First-principles data

[DFT-HSE06] monoclinic Ge₅Si₁₁ (space group Cm), Ge-site B, site 2a at 0.53 0 0.61: acceptor level (-1/0) above E_v = 0.02 eV, acceptor level (-1/0) below E_c = 1.03 eV
[r²SCAN+rVV10 with HSE06 band edges] K3Na2SnP3 (space group Cmce), C on P's site, site 8f at 0 0.2 0.41: PL FWHM (300 K, hole capture, initial charge -1) = 0.35 eV
[DFT-r2SCAN] LaNi2Al3 (space group Cmcm), (111) surface, ending in La over Ni: tensile surface stress τ averaged over in-plane directions = 1.8 N/m
[DFT-r2SCAN] tetragonal Nb₅Ga₃ (space group I4/mcm), neutral Ga vacancy, site 4a at 0 0 0.25, Ga-rich: formation energy before relaxation = 3.37 eV, variation of the total magnetic moment = 0.0 Bohr magnetons